DFT results

We ran r2SCAN on trigonal Y2CH2 (P-3m1) and found that its states at the Fermi level per eV per atom of its element (Y 4d) is 0.11, its states at the Fermi level per eV per atom of its element (C 2p) is 0.028 and its states at the Fermi level per eV per atom of its element (H 1s) is 0.009.